Calculated properties

transition-state theory on RPBE//r2SCAN+rVV10 run on α-cristobalite SiO2(101) with 4.9 single silanols per nm², reaction O-Y(C5H5)2* + H2O → O-Y(C5H5)(OH)* + CpH (co-reactant's ligand exchange; following O-H* + YCp3 → O-Y(C5H5)2* + CpH; the grafted Y is bonded to one O and one OH of the surface), 1.63 nm² cell (remark: r2SCAN+rVV10 missed its lab check on barriers) finished: base-10 logarithm of the forward reaction rate (s⁻¹ per vacant site) for the gaseous reactant at 1 Torr and 200 °C = 0.4, base-10 logarithm of the forward reaction rate (s⁻¹ per vacant site) for the gaseous reactant at 1 Torr and 300 °C = 0.7, base-10 logarithm of the forward reaction rate (s⁻¹ per vacant site) for the gaseous reactant at 1 Torr and 400 °C = 0.9, log10(k/s⁻¹) from the adsorbed state at 100 °C = 0.4, log10(k/s⁻¹) from the adsorbed state at 200 °C = 2.7, log10(k/s⁻¹) from the adsorbed state at 300 °C = 4.2
transition-state theory on r2SCAN+rVV10 run on H-covered Si(111), reaction Ga(CH3)3(g) + H* → Ga(CH3)2* + CH4(g) (exchange with a surface group; the two bonds swap partners) at a surface Si atom, 1.15 nm² cell (remark: not checked against measurements) finished: log₁₀ of the rate of crossing the barrier from the gas, per free site, in s⁻¹, at p = 1 Torr and T = 400 °C = -6.1, log₁₀ of the rate of crossing the barrier from the gas, per free site, in s⁻¹, at p = 1 Torr and T = 600 °C = -4.7, log₁₀ of the rate of crossing the barrier from the gas, per free site, in s⁻¹, at p = 1 Torr and T = 800 °C = -3.7, log₁₀ of the rate of crossing the barrier from the gas, per free site, in s⁻¹, at p = 1 Torr and T = 1000 °C = -3.0, log10(k/s⁻¹) from the adsorbed state at 400 °C = 3.4, log10(k/s⁻¹) from the adsorbed state at 600 °C = 5.3